Simulation summary

With r²SCAN, we obtain for calcium cobalt phosphide (CaCo4P2) (P42/mnm) a field gradient Vzz (Ca) of -1.86 ×10²¹ V/m², a field gradient's asymmetry (Ca) of 0.33, a quadrupole coupling size (Ca) of 1.83 MHz, a highest NQR line (Ca) of 0.388 MHz, a field gradient Vzz (Co) of 2.38 ×10²¹ V/m² and a field gradient's asymmetry (Co) of 0.88.